DFT results

Compound & Space group & Case & Functional & Remark & Result \\
\hline
In-Ga-O in the amorphous phase (In:Ga at. ratio 1:2) & - & O atom (neighbours Ga at 1.82 Å (which has 4 O), Ga at 1.85 Å (4 O), In at 2.16 Å (6 O); 3.89 Å from the defect) at an O vacancy (charge +2; the missing O was bonded to 1 In and 2 Ga; nearest metals Ga at 2.1 Å, Ga at 2.2 Å, In at 2.9 Å, In at 3.3 Å and Ga at 3.4 Å) & r²SCAN ΔSCF & not checked against measurements; a learned potential made the glass; without the cell's charged background, about 0.2 eV higher per unit of positive charge & core-electron binding energy shift ΔCEBE of O 1s from the O mean in the defect-free film 0.53 eV \\
4H-SiC & - & Li_C defect, 4H polytype, C k site, charge state +1, off-site Li resembling an interstitial-vacancy pair, free-carrier scattering neglected, directionally averaged & HSE06 (partly with r²SCAN force constants) + T-matrix and Boltzmann transport & the same calculation in r2SCAN missed its lab check on dopants that give free carriers; the defect's scattering is probably a little low; rough, as it's largely extrapolated to long waves; from a small supercell, whose images affect the defect strongly & κ_lat(300 K) at a defect concentration of 1×10²¹ cm⁻³ 54.7 W m⁻¹ K⁻¹ \\
RuCp2 adsorbed on bare monoclinic WO3(001) & - & molecularly adsorbed at 0.92 per nm² & rev-vdW-DF2//r²SCAN+rVV10 & not checked against measurements; the gap nearly closes, so it's sensitive to the cell and method & adsorption energy (negative if bound) -0.88 eV \\
vanadium-doped 2H-MoTe₂ (P63/mmc) at a doping level of 5.4×10²⁰ atoms/cm³ (4.17% Mo-site substitution) & - & layered bulk, neutral dopants in a periodic supercell, undoped r2SCAN+rVV10 lattice parameters, without SOC & r²SCAN on r²SCAN+rVV10 geometries & the same calculation in HSE06 missed its lab check & calculated band gap change of the undoped host at the same hole concentration in a jellium background 0.005 eV \\
amorphous In-Ga-Zn-O (In:Ga:Zn = 2:3:1) & - & H atom (neighbours Ga at 1.82 Å (which has 4 O), In at 1.87 Å (5 O); nearest O at 2.50 and 2.65 Å) at an O vacancy holding one H (charge 0; as H on metal; the missing O was bonded to 1 In and 2 Ga; nearest metals Ga at 1.7 Å, In at 2.2 Å, Ga at 2.4 Å, Ga at 3.4 Å and Ga at 3.8 Å) & HSE06 on r²SCAN geometries & a learned potential made the glass; this form is never the stable one in HSE06 & local s spin magnetization inside the PAW sphere 0.004 electrons \\
elementary step CH₃O* → HCHO* + H* at the Hf/N-terminated (100) surface of HfN & - & - & harmonic transition-state theory on optB88-vdW//rev-vdW-DF2 & the same calculation in rev-vdW-DF2 missed its lab check on barriers & log10 of the rate constant of the forward reaction in s⁻¹ at 200 °C -1.2; log10 of the rate constant of the forward reaction in s⁻¹ at 300 °C 1.1; log10 of the rate constant of the forward reaction in s⁻¹ at 400 °C 2.7; 300 °C reverse rate constant per site at unit coverages, log10(k/s⁻¹) 3.0 \\
Sb₂Te₃ & R3̄m, No. 166 & tetradymite structure, uniaxial tension along [101̄0], other stresses relaxed & optB88-vdW & - & Cauchy stress at 1% tensile strain 0.50 GPa; Cauchy stress at 2.5% tensile strain 1.21 GPa; Cauchy stress at 5% tensile strain 2.31 GPa \\
reaction AlCpI* → AlI* + (Cp)* on Al-terminated NiAl(100) & - & - & optB88-vdW//rev-vdW-DF2 & this method puts whole depositions too far uphill; an adsorbate's ring lies on the surface, and has nearly left its metal & ΔEr (each adsorbed species calculated separately) -0.73 eV \\